Simulation summary

Task: estimate the RPBE//rev-vdW-DF2 result for adsorbed cyclic C(CHCH)CHCHCHCH on the CoAl(110) surface exposing both Al and Co (remark: the same calculation in rev-vdW-DF2 missed its lab check).
Answer: formation energy (against CH4(g) and H2(g)) 9.02 eV

Q: What does r2SCAN with semicore states give for an O atom (bonded to 3 In and 1 Zn at 2.05 to 2.17 Å) in amorphous In-Zn oxide (In:Zn = 1:1) (defect-free, quenched sample 3) (remark: such values missed their lab check; a learned potential made the glass)?
A: The quadrupole coupling C_Q of ¹⁷O is 2.46 MHz.

Q: What does LAK + Landauer transport give for the Σ37 (750)[001] symmetric tilt grain boundary in fcc Al (remark: the same calculation in r2SCAN missed its lab check)?
A: The specific resistance is 0.389 fΩ m², the mean electron reflection probability is 34.5 % and the Landauer conductance per area is 0.8865 ×10¹⁵ S/m².

Q: What does PBEsol + defect scattering theory give for a Cl_Si center in NiSi (space group Pnma) (remark: not checked against measurements)?
A: The residual resistivity in the dilute limit (averaged over directions) is 35.6 μΩ cm per at.%.

Task: estimate the PBE0-D3(BJ)//ωB97X-D3(BJ) result for the gas-phase insertion MoOCl3 + SiCl2 → MoO(SiCl3)Cl2 (remark: the same calculation in ωB97M-V missed its lab check on activation energies).
Answer: transition-state enthalpy at 298 K (relative to the separated reactants, doublet path, step 2 of 2) -140.9 kJ/mol

Task: estimate the r2SCAN+rVV10 result for an isolated GaN(10-10) slab of 6 cation planes built from the P6_3mc wurtzite phase (5 adsorbed H2O per face in a 2×1 cell (33 Å²)) (remark: not checked against measurements; some molecules are loosely bound and turn easily; sensitive to the arrangement of H; the k-mesh can miss a band edge).
Answer: electron affinity (from the bulk band edge, mean of both faces) 4.68 eV

Q: What does PBEsol on r2SCAN+rVV10 geometries give for a free-standing (011) film of 7 cation layers cut from polar orthorhombic (Pca21) Hf0.5Zr0.5O2 (polar axis c, Hf and Zr in alternate planes, bare) (remark: not checked against measurements; it may have no barrier to the lower form; only metastable)?
A: The vacuum level at the polarization's positive face minus that at its negative face is -1.66 eV.

Task: estimate the RPBE//r2SCAN+rVV10 result for the reaction GaCl* + 2 F* → Ga vacancy + GaF2Cl(g) at a top Ga atom (originally bonded to 3 F and 2 O) on fluorinated β-Ga2O3(010), with 11.6 F per nm² (1.37 nm² cell) (remark: not checked against measurements; the surface is metastable, as it has a lower form).
Answer: desorption energy of the etch product 2.03 eV

Task: estimate the harmonic transition-state theory on optB88-vdW//rev-vdW-DF2 result for the reaction dmap* → CH3N(CH3)CH2C(CH3)O* + H* on Si-terminated NiSi2(111) (dmap: 1-dimethylamino-2-propoxide) (remark: the same calculation in rev-vdW-DF2 missed its lab check on barriers; the barrier may be too low, as DFT didn't follow the whole path).
Answer: log10 of the forward rate constant in s⁻¹ (200 °C) -1.8, log10 of the forward rate constant in s⁻¹ (300 °C) 0.9, log10 of the forward rate constant in s⁻¹ (400 °C) 2.8 and log10 of the backward rate constant in s⁻¹ (300 °C, per site at unit coverages) 5.2

Q: What does PBEsol on HSE06 geometries give for the model's 6 O atoms bonded to one Ga, one In and one Zn in the amorphous In3GaZn2O8 in a stack of amorphous Al2O3 film on amorphous In3GaZn2O8 (remark: atoms' shifts narrowly missed their lab check; one small model of the interface)?
A: The mean initial-state O 1s binding-energy shift (relative to the mean line inside the amorphous In3GaZn2O8) is -0.11 eV, the lowest initial-state O 1s binding-energy shift (relative to the mean line inside the amorphous In3GaZn2O8) is -0.78 eV and the highest initial-state O 1s binding-energy shift (relative to the mean line inside the amorphous In3GaZn2O8) is 0.30 eV.

Q: What does r2SCAN + Boltzmann transport with a constant mean free path give for ScPtGe (space group Pnma) (r2SCAN-relaxed structure, b < a < c) (remark: not checked against measurements)?
A: The transverse orbital magnetoresistance Δρ/ρ (averaged over three axes, with field times mean free path at 100 T nm) is 2.2 %, the transverse orbital magnetoresistance Δρ/ρ (averaged over three axes, with field times mean free path at 1000 T nm) is 44 %, the longitudinal orbital magnetoresistance Δρ/ρ (averaged over three axes, with field times mean free path at 100 T nm) is 1.3 % and the longitudinal orbital magnetoresistance Δρ/ρ (averaged over three axes, with field times mean free path at 1000 T nm) is 23 %.

Q: What does r2SCAN (VASP) give for substitutional C on the As site at the (111) extrinsic stacking fault in GaAs (space group F-43m) (charge state -1) (remark: not checked against measurements; uncertain by about 0.005 eV from the potential step across the fault)?
A: The segregation energy (on the site nearest the fault plane, negative if bound, from the side of the polar fault on which the guest's energy is lower) is 0.025 eV and the segregation energy (on the lowest site near the fault, negative if bound, from the side of the polar fault on which the guest's energy is lower) is 0.019 eV.

Q: What does HSE06 on r2SCAN+rVV10 geometries give for wurtzite AlN with Lu on 8.33% of the cation sites (stress-free, one quasi-random Al44Lu4N48 cell, lowest unconstrained path found for polarization reversal in 48 formula units) (remark: not checked against measurements)?
A: The switching barrier is 72.7 meV per formula unit.

Task: estimate the r2SCAN+rVV10 result for a short-circuited SrNbO3/KNbO3/SrNbO3 (001) capacitor with a tetragonal P4mm film and NbO2-terminated electrodes (17 cation planes thick, ending in KO, cubic perovskite SrNbO3 strained to fit the film, abrupt single-domain model, polarity named as it started, planes counted from the interface that the polarization points away from) (remark: not checked against measurements; the film lost most of its polarization as it relaxed).
Answer: density of states at the Fermi level in cation plane 7 0.0072 per eV per cation, density of states at the Fermi level in cation plane 8 0.70 per eV per cation, density of states at the Fermi level in cation plane 9 0.011 per eV per cation, density of states at the Fermi level in cation plane 10 0.97 per eV per cation, density of states at the Fermi level in cation plane 11 0.012 per eV per cation and density of states at the Fermi level in cation plane 12 0.79 per eV per cation

Q: What does r2SCAN-D4//ωB97X-D3(BJ) give for the gas-phase ion-pair formation e⁻ + TaCl5(thf) → TaCl4(thf)⁺ + Cl⁻ + e⁻ (thf: tetrahydrofuran) (remark: not checked against measurements)?
A: The thermochemical threshold energy at 0 K is 6.55 eV.

Task: estimate the RPBE//rev-vdW-DF2 result for further H atom added to Rh(111) with an existing H coverage of 7.6 atoms nm⁻² (supercell area of 1.57 nm²) (remark: the same calculation in rev-vdW-DF2 missed its lab check on clean surfaces; the clean surface's cell may differ in width).
Answer: change in adsorption energy from the clean surface (positive if weaker) 0.04 eV

Task: estimate the r2SCAN+rVV10 result for the initially bare monoclinic HfO2 (-111) surface after exchanging 6.9 O nm⁻² for 2 Br apiece (1.31 nm² supercell) (remark: a rebuilt layer, which a real surface needn't reach).
Answer: mean Bader charge (added Br bonded to 1 Hf) -0.54 e and mean Br-Hf bond length (added Br bonded to 1 Hf) 2.467 Å

Q: What does optB88-vdW//rev-vdW-DF2 give for the dissociation of adsorbed CH2CHC(C)O into adsorbed CHCHC(C)O and H on Mo(321) (remark: the same calculation in rev-vdW-DF2 missed its lab check)?
A: The activation barrier from the adsorbed reactant is 0.46 eV.

Task: estimate the RPBE result for pseudomorphic Ir on clean TiN(100) (remark: the same calculation in r2SCAN+rVV10 missed its lab check on wetting).
Answer: energy per atom to add monolayer 1 from the unstrained bulk metal (negative if it wets) 1.55 eV, energy per atom to add monolayer 2 from the unstrained bulk metal 0.31 eV, energy per atom to add monolayer 3 from the unstrained bulk metal 0.14 eV, change in surface energy from the first monolayer, against the bulk metal 2.79 J/m² and binding energy per atom of the first monolayer against free atoms (positive if bound) 4.98 eV

Q: What does scalar-relativistic PBE0 give for a free pair of neutral zinc and cesium atoms (lowest-lying state found, central collision (b = 0), energy in the centre-of-mass frame) (remark: not checked against measurements)?
A: The distance of closest approach (at 1 eV) is 2.722 Å, the distance of closest approach (at 3 eV) is 2.241 Å, the distance of closest approach (at 10 eV) is 1.795 Å, the distance of closest approach (at 30 eV) is 1.457 Å, the distance of closest approach (at 100 eV) is 1.135 Å and the distance of closest approach (at 300 eV) is 0.889 Å.

Q: What does DFT-HSE06 give for Y on Si's site in 4H-SiC (space group P63mc) (on the 2a site with 4 C neighbours at a mean 1.88 Å) (remark: not checked against measurements)?
A: The emission width at 300 K (electron capture at charge 0) is 0.49 eV.

Q: What does r2SCAN+rVV10 give for a surface O atom (bonded to Si, and to Hf of the adsorbate; 0.4 Å below the adsorbate-free surface's top heavy atom) beside the adsorbed product of the step O-H* + HfCp(NMe2)3 → O-Hf(NMe2)3* + CpH on (101) surface of α-cristobalite SiO2 with a single-silanol density of 4.9 nm⁻² (coverage 0.61 × 10¹⁴ cm⁻²) (remark: the product may have lower forms)?
A: The bond length O-Si is 1.59 Å and the bond length O-Hf (to the adsorbate) is 1.98 Å.

Task: estimate the optB86b-vdW result for a bilayer heterojunction with a MoS2 top layer and a polar CuInP2S6 bottom layer (2×2 on 1×1 supercell, polar layer strained to match, polarization pointing away from MoS2, which sits on the Cu-free side) (remark: not checked against measurements).
Answer: valence band offset (MoS2's edge minus the polar layer's) 0.437 eV, valence band edge of MoS2 relative to the vacuum below the polar layer -5.662 eV, conduction band offset (MoS2's edge minus the polar layer's) 0.890 eV and conduction band edge of MoS2 relative to the vacuum below the polar layer -3.897 eV

Q: What does r2SCAN + spin-orbit coupling + Boltzmann transport with a constant relaxation time give for LaPdAs (space group P6_3/mmc) (r²SCAN geometry) (remark: the same calculation in r2SCAN missed its lab check on Hall coefficients for a constant mean free path; the mean Hall coefficient's sign depends on the scattering that is assumed; so anisotropic that a polycrystal's value can lie far from the mean)?
A: The ordinary weak-field Hall coefficient at 295 K (negative if electron-like) (field along a) is 174 ×10⁻¹⁰ m³/C, the ordinary weak-field Hall coefficient at 295 K (negative if electron-like) (field along c) is 164 ×10⁻¹⁰ m³/C and the ordinary weak-field Hall coefficient at 295 K (negative if electron-like) (averaged over directions) is 171 ×10⁻¹⁰ m³/C.

Q: What does DFT-HSE06 give for wz-Al0.67Sc0.33N with a cation-site La concentration of 8.33% (0 GPa, Al28Sc16La4N48 quasirandom supercell, single configuration) (remark: this method missed its lab check)?
A: The theoretical band gap (counting any defect levels) is 3.81 eV.

Task: estimate the HISS result for O vacancy in the vicinity of the a-InGaZnO4/a-SiO2 interface (z = 0.3 Å into amorphous SiO2, with z = 0 at interface 1) (remark: one site in one model; a nearby site is lower; a lower state of another sort isn't counted; the same calculation in HSE06 missed its lab check).
Answer: transition level above valence band of amorphous InGaZnO4 (+2/0) 3.32 eV

Q: What does r2SCAN + a Boltzmann size-effect model give for NbPd2 (space group Immm) ((111)-oriented single crystal, current direction [1-10], completely diffuse boundary scattering at the surfaces) (remark: not checked against measurements; its bulk resistivity comes from a calculation that missed its lab check)?
A: The square-wire resistivity at 295 K (5 nm wide) is 24.5 μΩ cm, the square-wire resistivity at 295 K (10 nm wide) is 17.4 μΩ cm and the square-wire resistivity at 295 K (20 nm wide) is 13.8 μΩ cm.

Task: estimate the DFT-r2SCAN result for a Rh_Al center in α-Al2O3 (charge 0, atom: O with 3 Al at 1.85 to 2.01 Å and 1 Rh at 2.02 Å, 2.0 Å from the defect).
Answer: Bader charge of O (ground state) -1.48 e and change in the Bader charge of O (from the perfect crystal) 0.19 e

Q: What does PBE0-D3(BJ)//ωB97X-D3(BJ) give for the gas-phase dissociative ionization e⁻ + GeMe(OMe)2 → Ge(OMe)2⁺ (rearranged) + CH3 + 2 e⁻ (remark: not checked against measurements)?
A: The thermochemical threshold energy at 0 K is 9.85 eV.

Q: What does DFT-r2SCAN give for wurtzite Al0.67Sc0.33N with Hf on 12.5% of the cation sites and compensating vacancies on 4.17% of the cation sites (stress-free, one quasi-random Al24Sc16Hf6N48 cell, single domain) (remark: not checked against measurements)?
A: The piezoelectric constant e31 is -0.70 C/m², the piezoelectric constant e15 is -0.11 C/m² and the piezoelectric constant e31,f of a clamped film is -3.20 C/m².

Task: estimate the ωB97X-D3(BJ) result for the reactant complex of the gas-phase ligand exchange Ni(tmeda)Cl2 + SiH2Cl2 → NiH(tmeda)Cl + SiHCl3 (triplet; tmeda: tetramethylethylenediamine).
Answer: Ni-Cl distance (bond that the reaction breaks) 2.25 Å, Ni-Cl Mayer bond order (bond that the reaction breaks) 0.72, Si-H distance (bond that the reaction breaks) 1.47 Å, Si-H Mayer bond order (bond that the reaction breaks) 0.94, Ni-H distance (bond that the reaction forms) 4.08 Å and Ni-H Mayer bond order (bond that the reaction forms) 0.00

Q: What does DFT-r2SCAN give for oxygen-vacancy-assisted migration of oxygen-site chlorine in cubic Sc2O3 (path: the lowest for long-range travel, charge +3) (remark: a rival form or path lies close; not checked against measurements)?
A: The migration volume (positive if pressure raises the barrier) is 3.7 Å³, the slope of the migration barrier with tensile biaxial strain in the (001) plane (minimum over orientations) is -183 meV/%, the slope of the migration barrier with tensile biaxial strain in the (001) plane (maximum over orientations) is 45 meV/%, the slope of the migration barrier with tensile strain under uniaxial stress along [110] (minimum over orientations) is -176 meV/% and the slope of the migration barrier with tensile strain under uniaxial stress along [110] (maximum over orientations) is 37 meV/%.